wurtzite AlN (P63mc), B on Al's site next to Si on Al's site, charge 0, spin 1/2, about C1 symmetry, nucleus: Al with 4 N at 1.89 to 1.92 Å, 3.11 Å from the atom with the most spin; PBEsol on HSE06 geometries (remark: the isotropic part lacks core polarization); a$_{iso}$(²⁷Al) 26.4 MHz; b(²⁷Al) = (A$_{∥}$ − A$_{iso}$)/2 1.47 MHz
Si dangling bond backed by two Si and one Ge near the interface of the HfO$_{2}$/SiO$_{2}$ stack on Si$_{0.75}$Ge$_{0.25}$(001) strained to Si, 0.4 Å into the Si0.75Ge0.25 from interface 1, the upper (001) face of Si0.75Ge0.25 against SiO2, total charge 0, reaction: Si• + NH3 → Si-NH2 + H; r²SCAN + transition-state theory with a kT/h prefactor (remark: one path at one site in one model; the bonds that change differ from those named; the released atom ends up bonded, not free; not checked against measurements); log₁₀ of the forward reaction rate (s⁻¹) including zero-point energy at 125 °C -1.7; log₁₀ of the forward reaction rate (s⁻¹) including zero-point energy at 400 °C 4.5
amorphous InGaZnO_x (In/Ga/Zn molar ratio 1/4/1), O atom (neighbours Ga at 1.80 Å (which has 4 O), Ga at 2.00 Å (5 O), In at 2.15 Å (6 O); 3.67 Å from the defect) at an O vacancy holding one H (charge -1; as H on metal; the missing O was bonded to 1 In, 2 Ga and 1 Zn; nearest metals Ga at 1.7 Å, Zn at 2.1 Å, In at 2.3 Å, Ga at 2.6 Å and Ga at 3.4 Å); LAK on r²SCAN geometries (remark: such values missed their lab check; a learned potential made the glass; metals trap two of the electrons, and in HSE06 such forms are almost never as stable as charge +1; includes a lasting rearrangement of the glass; the sign means little, as η is near 1); ¹⁷O quadrupolar coupling constant C_Q -4.90 MHz; η$_{Q}$ 0.92
SiBrN(CH$_{3}$)$_{2}$* → SiN(CH$_{3}$)$_{2}$* + Br* on the Si-terminated Mo$_{5}$Si$_{3}$(110) surface; optB88-vdW//rev-vdW-DF2 (remark: the same calculation in rev-vdW-DF2 missed its lab check); intrinsic activation energy of the surface step, from the adsorbed reactant 0.37 eV
tetragonal perovskite TiBaO$_{3}$, Y$_{\mathrm{Ti}}$ center; r²SCAN (remark: the perfect host is probably unstable at 0 K); QTAIM charge of the Y atom with the defect in the +1 charge state 2.19 e
Cu on Ga's site near the interface of amorphous Al2O3 on amorphous InGa3Zn2O8, 0.4 Å into the amorphous InGa3Zn2O8 from interface 1, at a site bonded to 4 O; HSE06 (remark: one site in one model; shallow levels aren't counted; includes a wider rearrangement of the stack; a broken-symmetry spin state; its depth differs with its charge); most stable defect charge state with the Fermi energy at the amorphous InGa$_{3}$Zn$_{2}$O$_{8}$ valence-band edge 4 e; q(E$_{F}$ = E$_{CBM}$), a-InGa$_{3}$Zn$_{2}$O$_{8}$ -2 e
hexagonal GaN, Ca$_{\mathrm{Ga}}$-P$_{\mathrm{N}}$ pair, M$_{tot}$ = 0 μ_B at q = +3, M$_{tot}$ = 1 μ_B at q = +2, metastable state at q = +3; r²SCAN (remark: it has rearranged away from the named sites; one charge is never the lowest (negative U); the same atoms are lower as another defect; one charge would lose its carrier to a band; such values missed their lab check); ΔE$_{rel}$ at q = +3, initial geometry q = +2 0.40 eV; electron–phonon coupling strength (Huang–Rhys factor) in charge state +3, from the geometry of charge state +2 12; effective harmonic phonon energy of the q = +3 potential energy curve in the +3/+2 configuration coordinate diagram 25 meV; ΔE$_{rel}$ at q = +2, initial geometry q = +3 0.47 eV; electron–phonon coupling strength (Huang–Rhys factor) in charge state +2, from the geometry of charge state +3 14; effective harmonic phonon energy of the q = +2 potential energy curve in the +3/+2 configuration coordinate diagram 26 meV
ZnTe (F-43m), Sn on Zn's site, neutral, Sn relaxed off the site, like an interstitial beside a vacancy, 1e20 defects/cm³; r²SCAN + T-matrix and Boltzmann transport (remark: this method missed its lab check); average defect scattering rate of 0.5 THz phonons from the force-constant difference alone 0.39 ns⁻¹; average defect scattering rate of 1 THz phonons from the force-constant difference alone 15 ns⁻¹; average defect scattering rate of 1.5 THz phonons from the force-constant difference alone 75 ns⁻¹; average defect scattering rate of 2 THz phonons from the force-constant difference alone 77 ns⁻¹
wurtzite ZnS with 33.3% Ca on the cation sublattice, cell and ions relaxed to zero stress, single Zn$_{32}$Ca$_{16}$S$_{48}$ SQS cell; r²SCAN (remark: not checked against measurements); √(C$_{33}$^D/ρ) 4.83 km s⁻¹
ZnMgSe$_{2}$ (P$\bar{4}$m2), O$_{\mathrm{Se}}$ center, chemically ordered alloy, elemental reservoirs (Δμ$_{i}$ = 0 for all species); HSE06 (remark: not checked against measurements); ΔH$_{f}$ (E$_{F}$ = E$_{VBM}$ + E$_{g}$/2) -1.08 eV; defect charge state q (E$_{F}$ at midgap) 0.00 e; defect formation energy ΔH$_{D}$,q (q = 0, E$_{F}$ = E$_{V}$) -1.08 eV
SiH2Cl2 adsorbed on Si-terminated C54-TiSi2(111) precovered with 3.9 (Cp) per nm², slab cell with a surface area of 1.82 nm²; rev-vdW-DF2 (remark: this method missed its lab check on clean surfaces; the layer has a lower arrangement that the search missed); adsorbate binding energy (negative = attractive) -0.35 eV
amorphous InGaZnO_x (In/Ga/Zn molar ratio 3/2/1), In atom (bonded to 5 O; to 4 O without the defect; 3.40 Å from the defect) at an O vacancy holding one H (charge +1; as H on metal; the missing O was bonded to 2 In, 1 Ga and 1 Zn; nearest metals Ga at 1.8 Å, Zn at 2.1 Å, In at 2.2 Å, In at 2.5 Å and In at 3.4 Å); r²SCAN (remark: such values missed their lab check, which had only other elements; a learned potential made the glass; the sign means little, as η is near 1); ¹¹⁵In quadrupole coupling C_Q (eQV_zz/h) 317 MHz; η$_{Q}$ 0.93
solution-phase oxidation by ClO⁻ of the Ge–Si linkage in GeH$_{3}$–SiH$_{3}$ (a cluster mimicking SiGe, with water as solvent), 3 additional explicit water molecules, 1 M etchant, single-step oxidation; r²SCAN-D4/SMD//B3LYP-D4 (remark: this method missed its lab check; only the oxidant's O transfer was searched, and its Cl transfer may be much faster; ωB97M-V's barriers for Ge and SiGe are far above those from measured etch rates); maximum Gibbs energy rise from the reactants or any minimum to a later transition state at 25 °C 31.8 kJ/mol; base-10 logarithm of the per-bond Eyring rate in s⁻¹ at 25 °C and an etchant concentration of 1 mol L⁻¹ 7.2
the aqueous cleavage of the Si-Si bond of SiH2-Si on an edge of a ten-atom cage cut from silicon and capped with H, as on a (100) face (a cluster model of silicon) by NH2O⁻, 3 further explicit waters, etchant at 1 mol/L, associative path; ωB97M-V/SMD//B3LYP-D4 (remark: this method missed its lab check); Gibbs energy change ΔG for forming the prereaction complex from the separated reactants at 25 °C 21.3 kJ/mol; relative Gibbs energy of TS1 (Si-O formation, 25 °C, separated reactants taken as zero) 21.6 kJ/mol; G$_{rel}$ of the 1st intermediate (adduct, T = 25 °C, referenced to separated reactants) 0.0 kJ/mol; Gibbs energy change from the separated reactants to transition state 2 (Si–Si bond scission) at 25 °C 29.4 kJ/mol; second-intermediate free energy referenced to the free reactants (bond broken, entering group bonded to the centre, 25 °C) 5.0 kJ/mol; INT3 free energy at 25 °C referenced to infinitely separated reactants (after bond scission, with a new group on the reaction center) 36.9 kJ/mol
gaseous Sr(C5Me5)2, name: bis(pentamethylcyclopentadienyl)strontium; G0W0@ωB97X-D3(BJ)//ωB97X-D3(BJ) (remark: not checked against measurements); IE of occupied level 8, numbered from the top with degenerate levels merged 13.6 eV; IE of occupied level 9, numbered from the top with degenerate levels merged 13.8 eV; IE of occupied level 10, numbered from the top with degenerate levels merged 14.2 eV; IE of occupied level 11, numbered from the top with degenerate levels merged 14.4 eV; IE of occupied level 12, numbered from the top with degenerate levels merged 14.4 eV; IE of occupied level 13, numbered from the top with degenerate levels merged 14.8 eV
Ge(100)-(2×1)-H with singly H-terminated dimer atoms, reaction Ge-H* + WF6 → Ge-F* + WHF5 (ligand's swap with surface hydrogen), in-plane supercell area 1.28 nm²; RPBE//r²SCAN+rVV10 (remark: not checked against measurements); precursor-state adsorption energy before reaction (negative = bound) 0.20 eV; energy change on going from the separated reactants to the separated products 1.16 eV; reaction energy to the adsorbed product state, referenced to the separated reactants, before desorption 1.34 eV; desorption energy E$_{des}$ (gaseous product) -0.18 eV
amorphous oxide of In and Zn in the atomic ratio 1:5, Zn atom (bonded to 4 O at 1.94 to 2.04 Å) (the lower in coupling of 2 such), non-defective cell, melt-quench realization 3; r²SCAN (remark: such values missed their lab check; a learned potential made the glass); ⁶⁷Zn quadrupole coupling constant (C_Q) 10.5 MHz; η$_{Q}$ 0.57
CaTiO$_{3}$ perovskite, 4 Ca replaced by K and 4 Ti replaced by Nb, 8 formula units, one SQS realization, zero-stress geometry, s.g. P1; PBEsol (remark: not checked against measurements); Gamma-point frequency of the top optical branch (40-atom cell, nonanalytic term omitted) 878 cm⁻¹
the reaction ZrCl* + H* → Zr* + HCl* on Al-terminated D023-ZrAl3(110); harmonic transition-state theory on optB88-vdW//rev-vdW-DF2 (remark: the same calculation in rev-vdW-DF2 missed its lab check on barriers; no saddle was found on the path); log₁₀(k_−1/s⁻¹), reverse step, per site with θ = 1 for each reacting adsorbate, T = 300 °C 13.0
CH$_{2}$* + OH* formation from CH$_{2}$OH* on the (210) plane of HfSi with a terminating Si layer (unit cell edges b < c < a); harmonic transition-state theory on r²SCAN+rVV10//rev-vdW-DF2 (remark: the same calculation in rev-vdW-DF2 missed its lab check on barriers); log10 k$_{fwd}$ (s⁻¹) at 200 °C 9.3; log10 k$_{fwd}$ (s⁻¹) at 300 °C 10.0; log10 k$_{fwd}$ (s⁻¹) at 400 °C 10.5; log₁₀(k_−1/s⁻¹), reverse step, per site with θ = 1 for each reacting adsorbate, T = 300 °C -7.4
Si dangling bond bonded to two Si atoms and one Ge atom near the SiO$_{2}$/strained Si$_{0.75}$Ge$_{0.25}$(110) interface, Si$_{0.75}$Ge$_{0.25}$ at the in-plane lattice constant of Si, 0.8 Å into the Si0.75Ge0.25 from interface 2, total charge +1, reaction: Si-H → bare Si + H in a nearby bond; HISS (remark: one path at one site in one model; an end point may not be fully relaxed; more than one step, with one saddle converged; the same calculation in HSE06 missed its lab check); relative energy of the transition state, referenced to the neutral passivated site and a Si$_{0.75}$Ge$_{0.25}$ VBM hole 2.52 eV
GeO$_{2}$/Ge(001) (model 2), Ge dangling bond (backed by three Ge) (charge 0; spin moment 1 μB; at the interface; nearest its centre are Ge at 0.0 Å, Ge at 2.5 Å and Ge at 2.5 Å) in a stack; PBEsol on HSE06 geometries (remark: atoms' shifts narrowly missed their lab check; one small model of the interface); O 1s ΔBE due to the defect (initial state, single atom, r = 4.2 Å from the defect centre) -0.02 eV
Ge–Si oxidation by H$_{2}$O$_{2}$(aq) in SiGe modeled as the GeH$_{2}$F-SiH$_{3}$ cluster, 1 M etchant, +3 explicit H2O, multi-step oxidation; LC-ωPBE-D3(BJ)/SMD//B3LYP-D4 (remark: this method missed its lab check; in ωB97M-V/SMD it lies below a neighboring minimum, so is no barrier from that side); ΔG at 25 °C from the separated reactants to the first transition state (Si–O bond formation with hydrogen transfer) 71.5 kJ/mol
amorphous oxide of In and Ga in the atomic ratio 3:1, O atom (bonded to 3 In and 1 Ga; to 2 In and 1 Ga without the defect; 2.56 Å from the defect) at an O vacancy holding two H (charge +2; as one H on metal and a hydroxyl; the missing O was bonded to 3 In and 1 Ga; nearest metals Ga at 2.0 Å, In at 2.1 Å, In at 2.2 Å, In at 2.4 Å and In at 3.6 Å); r²SCAN (remark: such values missed their lab check; a learned potential made the glass); ¹⁷O quadrupolar coupling constant C_Q 2.95 MHz; η$_{Q}$ 0.66
initially bare rutile GeO2(110), after replacing 0.9 O per nm² by S, 1.07 nm² cell; HSE06//r²SCAN+rVV10 (remark: sensitive to the slab's thickness); vacuum-referenced VBM of the slab's upper half -7.78 eV; lowest empty level of the top half of the slab, measured from vacuum -5.62 eV
amorphous oxide of In and Zn in the atomic ratio 1:3, O atom (bonded to 4 Zn; 3.52 Å from the defect) at interstitial H (charge -1; as a hydroxyl; nearest metals Zn at 2.3 Å, Zn at 2.4 Å, Zn at 2.5 Å, Zn at 2.5 Å and Zn at 2.5 Å); r²SCAN (remark: not checked against measurements; a learned potential made the glass; it may ionize in a larger cell; metals trap two of the electrons, and in HSE06 such forms are almost never as stable as charge +1; without the cell's charged background, about 0.2 eV higher per unit of positive charge; with the core hole its sign may differ); initial-state contribution to the O 1s binding energy shift from the average over O atoms in the defect-free film 0.07 eV; defect-induced initial-state shift in the O 1s binding energy of the same atom 0.08 eV
AlSc (Pm$\bar{3}$m), free-standing 1.26 nm diameter [111] nanowire, 38 atoms/cell, cell formula Al$_{19}$Sc$_{19}$, 300 K, I ∥ wire axis; PBEsol on rescaled r²SCAN geometries (remark: not checked against measurements; partly reconstructed from the ideal cut; functionals differ widely on its moments); ballistic conductance G$_{b}$ 5.60 G₀; area-normalized ballistic conductance 0.353 ×10¹⁵ S/m²; bulk-normalized ballistic conductance per area 0.941; (σ/τ)/(σ/τ)_bulk at equal constant τ 0.295
gas-phase addition MoOCl4 + SiH3N(CH3)2 → Mo(N(CH3)2)(SiH3O)Cl4; ωB97M-V//ωB97X-D3(BJ); Eckart tunnelling factor κ at 100 °C for the highest TS 1; Eckart tunnelling factor κ at 200 °C for the highest TS 1; Eckart tunnelling factor κ at 300 °C for the highest TS 1; Eckart tunnelling factor κ at 400 °C for the highest TS 1
HfAl$_{3}$ (I4/mmm), free-standing 0.81 nm diameter [100] nanowire, D022, Al$_{9}$Hf$_{3}$ per repeat unit, i.e. 12 atoms; RPBE on rescaled r²SCAN geometries (remark: functionals differ widely on its moments); maximum atomic magnetic moment 0.00 Bohr magnetons
monoclinic HfO$_{2}$, Nb$_{\mathrm{Hf}}$-O$_{\mathrm{i}}$ pair, in the q = -1 charge state; r²SCAN; QTAIM charge of a single Hf atom 2.6 Å away from the defect centre 2.65 e; QTAIM charge of a single Hf atom 2.7 Å away from the defect centre 2.66 e; QTAIM charge of a single O atom 3.1 Å away from the defect centre -1.36 e; 3-atom average of the O net atomic charge (Bader) at 3.2 Å from the defect center -1.34 e; QTAIM charge of a single O atom 3.3 Å away from the defect centre -1.35 e; 2-atom average of the O net atomic charge (Bader) at 3.5 Å from the defect center -1.29 e
zinc blende GaP, Te$_{\mathrm{P}}$-V$_{\mathrm{P}}$ pair, charge +1, spin 1/2, about C1 symmetry, nucleus: P with 4 Ga at 2.35 to 2.38 Å, 2.38 Å from the atom with the most spin; r²SCAN on HSE06 geometries (remark: this charge is never the stable one); local spin population from Voronoi analysis 0.051 electrons
rearranged form of bare β-Si3N4(0001), one impact of a neutral 15 eV Ar atom, incident along the normal, aimed at a point 0.1 Å from the highest Si atom, on a line that passes 0.10 Å from Si 0.6 Å below the top and 1.66 Å from N at the top, slab at 0 K, depths below the host's highest atom, negative above it; r²SCAN molecular dynamics (remark: one trajectory, not a mean); rise in potential energy 1.3 fs into the simulation -0.02 eV; rise in potential energy 8.9 fs into the simulation 0.05 eV; rise in potential energy 16.6 fs into the simulation 0.75 eV; rise in potential energy 24.8 fs into the simulation 4.09 eV; rise in potential energy 30.9 fs into the simulation 9.14 eV; rise in potential energy 47.2 fs into the simulation 7.54 eV